1. ThHTeBr (space group R3m, no. 160): r²SCAN+rVV10 Th 6d electron count per atom (filled states) 2.5, Th 5f electron count per atom (filled states) 0.6, centre of gravity of the occupied Th 5f states with respect to the top of the valence band -1.61 eV, H 1s electron count per atom (filled states) 1.1, centre of gravity of the occupied H 1s states with respect to the top of the valence band -3.54 eV, Te 5s electron count per atom (filled states) 1.7
2. Mn₂YGeC (space group Cmcm, no. 63): r²SCAN Mn–C nearest-neighbor distance 1.87 Å, Mn–Ge nearest-neighbor distance 2.48 Å, Y–C nearest-neighbor distance 2.64 Å